amorphous InGaZnO4, Ga atom (bonded to 5 O; to 6 O without the defect; 2.35 Å from the defect) at interstitial H (charge -1; as a hydroxyl; nearest metals Zn at 2.2 Å, Zn at 2.3 Å, Ga at 2.4 Å, In at 2.7 Å and In at 3.0 Å) | r²SCAN (remark: not checked against measurements; a learned potential made the glass; it may ionize in a larger cell; metals trap two of the electrons, and in HSE06 such forms are almost never as stable as charge +1; includes a lasting rearrangement of the glass; without the cell's charged background, about 0.2 eV higher per unit of positive charge; with the core hole its sign may differ) | initial-state Ga 1s binding-energy shift (relative to its element's mean in the defect-free film) -0.05 eV | initial-state Ga 1s binding-energy shift (relative to the same atom without the defect) 0.03 eV